harmonic transition-state theory on r²SCAN+rVV10//rev-vdW-DF2 run on reaction NiCp2* + H* → Ni(Cp)* + CpH* on Ni/Si-terminated NiSi(010) (axes b < a < c) (remark: the same calculation in rev-vdW-DF2 missed its lab check on barriers; the path may rise further; a much lower path may exist; only an estimate, as no saddle converged) finished: log10 of the forward rate constant in s⁻¹ at 200 °C, per site at unit coverages = -3.2, log10 of the forward rate constant in s⁻¹ at 300 °C, per site at unit coverages = -0.4, log10 of the forward rate constant in s⁻¹ at 400 °C, per site at unit coverages = 1.6, log10(k_rev/s⁻¹) at 300 °C, per site at unit coverages = -23.1
ωB97M-V//ωB97X-D3(BJ) run on gas-phase abstraction Ti(CH3)2Cp2 + NH2 → Ti(CH2)(CH3)Cp2 + NH3 finished: Eckart tunneling correction factor for the highest transition state at 100 °C = 5.4, Eckart tunneling correction factor for the highest transition state at 200 °C = 2.9, Eckart tunneling correction factor for the highest transition state at 300 °C = 2.1, Eckart tunneling correction factor for the highest transition state at 400 °C = 1.7
r²SCAN run on tetragonal (P42/nmc) HfO2 co-doped with 6.25 at.% Y and 6.25 at.% V (cation basis), no applied stress, one SQS realization with cell contents Hf28Y2V2O64 (remark: not checked against measurements; the tetragonal cell is distorted, and is tetragonal only on average) finished: shortest cell edge in the pseudocubic setting = 5.071 Å, intermediate-length cell edge in the pseudocubic setting = 5.087 Å, longest pseudocubic lattice parameter = 5.221 Å
r²SCAN run on amorphous indium-gallium oxide (2:1 In:Ga), In atom (neighbours O at 2.08, 2.10, 2.20 and 2.25 Å; H at 1.79 Å; nearest metal In at 3.17 Å; 1.79 Å from the defect) at interstitial H (charge -1; as H on metal; nearest metals In at 1.8 Å, In at 2.3 Å, Ga at 2.5 Å, In at 3.2 Å and Ga at 3.5 Å) (remark: not checked against measurements; a learned potential made the glass; usually not the lowest form at this charge; without the cell's charged background, about 0.2 eV higher per unit of positive charge; with the core hole its sign may differ) finished: initial-state In 1s binding energy relative to the average for indium in the defect-free film = -0.41 eV, In 1s binding energy shift without final-state effects, relative to the same atom in the absence of the defect = -0.43 eV
r²SCAN run on amorphous gallium-zinc oxide (1:5 Ga:Zn), O atom (bonded to 1 Ga and 2 Zn; 3.34 Å from the defect) (the lower in coupling of 2 such) at interstitial H (charge +1; as a hydroxyl; nearest metals Zn at 2.4 Å, Ga at 2.5 Å, Zn at 2.6 Å, Zn at 2.6 Å and Zn at 2.8 Å) (remark: such values missed their lab check; a learned potential made the glass; includes a lasting rearrangement of the glass) finished: ¹⁷O NMR quadrupolar coupling parameter C_Q = 4.77 MHz, asymmetry η_Q of the quadrupole coupling tensor = 0.22
r²SCAN run on amorphous indium-zinc oxide (5:1 In:Zn), In atom (bonded to 5 O; to 4 O without the defect; 2.68 Å from the defect) at interstitial H (charge -1; as a hydroxyl; nearest metals Zn at 2.3 Å, Zn at 2.6 Å, In at 2.7 Å, In at 2.7 Å and In at 3.0 Å) (remark: such values missed their lab check, which had only other elements; a learned potential made the glass; it may ionize in a larger cell; metals trap two of the electrons, and in HSE06 such forms are almost never as stable as charge +1; includes a lasting rearrangement of the glass) finished: ¹¹⁵In quadrupolar coupling constant C_Q = 351 MHz, asymmetry η_Q of the quadrupole coupling tensor = 0.69
r²SCAN run on GaAl3P4 (P-43m), Sb on Ga's site, an ordered alloy finished: Bader charge of the Sb atom in charge state +2 = 0.88 e, Bader charge of the Sb atom in charge state +1 = 0.81 e, Bader charge of the Sb atom in charge state 0 = 0.75 e
r²SCAN-D4//ωB97X-D3(BJ) run on reactant complex of the gas-phase protolysis MoCp2Cl2 + N2H4 → Mo(NH2NH)CpCl2 + CpH, calculated as a singlet (remark: not checked against measurements) finished: H(298 K) − ΣH(free reactants, 298 K) = -33.7 kJ mol⁻¹
r²SCAN+rVV10 run on a shorted capacitor of wurtzite Al0.86Sc0.14N (0001) between Co(0001) electrodes, 8 cation planes thick, ordered alloy with zigzag chains of the rarer cation, hcp Co strained to fit the film, abrupt single-domain model, planes counted from the interface that the polarization points away from (remark: not checked against measurements; an electrode reconstructed) finished: layer-resolved density of states at E_F for cation layer 1 = 0.013 per eV per cation, layer-resolved density of states at E_F for cation layer 2 = 0.0017 per eV per cation, layer-resolved density of states at E_F for cation layer 3 = 0.00016 per eV per cation, layer-resolved density of states at E_F for cation layer 4 = 3e-05 per eV per cation, layer-resolved density of states at E_F for cation layer 5 = 8.2e-05 per eV per cation, layer-resolved density of states at E_F for cation layer 6 = 0.00049 per eV per cation
r²SCAN ΔSCF on r²SCAN+rVV10 geometries run on (3OH + H2O)/GaN(0001) with one adsorbate on each top-layer Ga, N atom (in C5H16NSi, which has no bond to the surface; bonded to H, 2 C and Si; donating an H bond to O) of reacted SiMe3(NMe2) (turned into C5H16NSi (with H from the slab, with no bond to the surface)), coverage 0.95 × 10¹⁴ cm⁻² (remark: its lab check passed, but had no case like this; the slab has an unscreened polarization field; the surface is metastable, as it has a lower form; other products may be lower) finished: N 1s final-state shift vs. the substrate line = 1.70 eV
HSE run on wurtzite AlN (P63mc), Sb on N's site, charge -1, spin 1/2, about Cs symmetry, nucleus: N with 4 Al at 1.84 to 1.90 Å, 3.22 Å from the atom with the most spin finished: isotropic part of the nitrogen-14 hyperfine tensor = 31.9 MHz, ¹⁴N anisotropic hyperfine constant b (A∥ = a + 2b) = 2.07 MHz, ¹⁴N quadrupole coupling constant e²qQ/h = -0.32 MHz, asymmetry of the EFG tensor = 0.34, Voronoi spin population of the atom = 0.059 electrons, s-projected spin magnetization within the atom's PAW sphere = 0.010 electrons
one-shot HSE06 on r²SCAN+rVV10 orbitals and geometries run on freestanding anatase-phase (I41/amd) TiO2 nanosheet with (101) faces and 6 cation layers, 2 Nd_Ti and 1 V_O in a bare 2×1 cell of 39 Å², dopants in the first subsurface cation layer (remark: the same calculation in r2SCAN+rVV10 missed its lab check; includes a move of the O vacancy to the surface) finished: energy of segregation from the centre of the film (negative if favourable) = -0.099 eV per Nd
r²SCAN+rVV10//rev-vdW-DF2 run on Al(CH3)3 adsorbed on Al/Cu-terminated θ-CuAl2(101) (remark: the same calculation in rev-vdW-DF2 missed its lab check; some starts fell apart, so it may be short-lived) finished: adsorption energy E_ads (negative = bound) = -1.08 eV, E_form (ref. Al(s), CH4(g), H2(g)) = 1.10 eV
HSE run on monoclinic HfO2 (P21/c), Ca on Hf's site next to Nb on Hf's site, charge -2, spin 1/2, about C1 symmetry, nucleus: O with 3 Hf at 2.08 to 2.28 Å and 1 Nb at 2.27 Å, 2.27 Å from the atom with the most spin finished: ¹⁷O principal hyperfine coupling constant (smallest in magnitude) = 2.07 MHz, principal component of A(¹⁷O) with the second-largest magnitude = 3.71 MHz, ¹⁷O A-tensor eigenvalue of largest magnitude = -6.57 MHz, core-polarization contribution to the ¹⁷O isotropic hyperfine coupling constant = 1.19 MHz
PBEsol ΔSCF on r²SCAN+rVV10 geometries run on bare β-Si3N4(0001), surface N atom (bonded to 2 Si, and to Si of the adsorbate; 0.2 Å below the adsorbate-free surface's top heavy atom; one of 2 alike) beside reacted Si2Cl6 (split into Cl4Si2 (on N and Si) and 2 × Cl (on Si)), coverage 0.67 per nm² (remark: its lab check passed, but had no case like this; the surface is metastable, as it has a lower form; other products may be lower) finished: BE(N 1s) relative to E_vac of the surface prior to adsorption (single-line experimental calibration) = 403.75 eV, ΔE_B(N 1s) relative to the substrate line = 0.94 eV
r²SCAN+rVV10 run on amorphous InGaZnO4 with 6.9 OH per nm², band of the bend of OH bonded to two Zn (mixed with the bend of OH bonded to Ga; the higher in wavenumber of 2 such; one mode per cell) at the reacting site before the step O-SiH3* + H2O → O-SiH2(OH)* + H2 (earlier: SiH3(NiPr2) binds at O-H and loses NiPr2 as HNiPr2), 1.2 nm² cell (remark: such values missed their lab check in r2SCAN+rVV10; one small patch, and a learned potential made the glass) finished: harmonic vibrational frequency = 854 cm^-1